formula	symmetry	case	method	remark	calculated E_gap [eV]	measured
In2AuPd (110)	P4/mmm, tetragonal	slab thickness = 7.0 Å	hybrid DFT (HSE06)	-	0.0	-
KCsTe	P4/nmm, tetragonal	-	evGW0@r²SCAN	-	3.3	-
AuNbHf (100)	P4/nmm, tetragonal	slab thickness = 3.4 Å	hybrid DFT (HSE06)	-	0.0	-
NiCo5Rh2 (11-20)	R3m, rhombohedral	slab thickness = 5.1 Å	DFT (r2SCAN)	-	0.0	-
Ga4In4Mg (001)	I4/mmm, tetragonal	slab thickness = 4.7 Å	hybrid DFT (HSE06)	doubtful	0.3	-
W6PtAl	Pm-3	-	hybrid DFT (HSE06)	-	0.0	-
In6YLa5	Immm, orthorhombic	-	hybrid DFT (HSE06)	-	0.0	-
Al2Pt5Mg (100)	I4/mmm, tetragonal	slab thickness = 8.0 Å	HSE12	-	0.0	-
A15 chromium metal (111)	-	slab thickness = 6.8 Å	optB86b-vdW	-	0.0	bulk Cr (bcc, Im-3m): band gap 0 eV (a metal, no gap)
KNa2Au3P2	R-3m	-	hybrid DFT (HSE06)	-	0.7	-
Cs2PtF6	Fm-3m	(110) surface, 6.3 Å film	PBE0@PBE	-	5.7	-
barium cobaltite (100)	Cmcm, orthorhombic	slab thickness = 5.7 Å	hybrid DFT (HSE06)	-	2.4	-